At the r2SCAN meta-GGA level, ScRh2Cd (Fm-3m) shows a density of 9.26 g/cm³, an energy above competing phases of 12 meV/atom, a cohesive energy of 4.66 eV/atom and a states at Fermi level of 0.48 per eV per atom.
At the r2SCAN meta-GGA level, IrZn3 (I4/mmm) shows a density of 11.87 g/cm³, an energy above competing phases of 13 meV/atom, a cohesive energy of 3.15 eV/atom and a states at Fermi level of 0.31 per eV per atom.
According to r2SCAN meta-GGA, ThNi2 (Cmmm) (NSP calculation) has a density of 10.67 g/cm³, a cohesive energy of 5.43 eV/atom and a states at Fermi level of 0.976 per eV per atom.
At the r2SCAN+rVV10 level, Sn3As4 (P-43m) shows a density of 5.65 g/cm³, an energy above competing phases of 14 meV/atom and a cohesive energy of 3.30 eV/atom.
At the r2SCAN meta-GGA level, spinel copper cobalt sulfide shows a density of 4.91 g/cm³, an energy above competing phases of -41 meV/atom, a cohesive energy of 4.11 eV/atom and a states at Fermi level of 0.58 per eV per atom. As measured, it has a density of 4.85 g/cm³ (carrollite).
According to r2SCAN+rVV10, Bi3InS6 (P2_1/m) has a density of 6.12 g/cm³ and a cohesive energy of 3.39 eV/atom.
According to r2SCAN meta-GGA, Fe4Rh3 (R-3m) has a density of 9.54 g/cm³, an energy above competing phases of 188 meV/atom, a cohesive energy of 5.03 eV/atom and a states at Fermi level of 0.73 per eV per atom.
At the r2SCAN meta-GGA level, FeAl8Si7O28 (P1) shows a density of 3.24 g/cm³, an energy above competing phases of 43 meV/atom and a cohesive energy of 6.31 eV/atom.